DFT results

[AM05] OsGaCl6 (R-3m, #166) (remark: not the ground state): largest atomic spin magnetic moment = 0.737 Bohr magnetons
[r2SCAN] Cs2Rb2OAt2 (I4/mmm, #139) (remark: without LO-TO splitting): top zone-centre optical mode = 247 cm-1
[PET-OMAD-S (machine-learned potential)] Ti2Cr (Cmcm, #63): cell volume per atom = 14.5 Å^3/atom
[optB88-vdW] GaAl3NAs3 (P3m1, #156): computed electronic band gap = 0.00 eV
[r2SCAN] ScHfRuFe (F-43m, #216): E_f = -0.35 eV/atom
[DD-RSH-CAM] ordered Cd0.75Zn0.25Se0.75Te0.25 (Cm, #8), uniaxial strain ε = +0.75% along [100]: computed minimum direct band gap = 1.694 eV
[PBEsol+DMFT] Co2Ni3Ag (P4/mmm, #123), (001) plane strained biaxially by +0.75%: maximum long-time d-shell magnetic moment in the paramagnetic phase = 1.324 Bohr magnetons, maximum short-time (τ = 0) d-shell moment = 1.764 Bohr magnetons, quasiparticle mass enhancement = 3.220
[MACE-MPA-0 (machine-learned potential)] Ti2ZnGa (I4/mmm): G_H = 63.18 GPa, E_Hill = 161.2 GPa, c11 = 176.7 GPa, c12 = 79.21 GPa, c13 = 99.25 GPa, c33 = 170.1 GPa